DFT results

According to r²SCAN, Bi3AgPd12 in No. 123 has a permittivity at 633 nm (ε1) of -6.8 and a permittivity at 633 nm (ε2) of 36.
At the r²SCAN level, AlMn2Hf2 in No. 127 shows a permittivity at 633 nm (ε1) of -0.91 and a permittivity at 633 nm (ε2) of 23.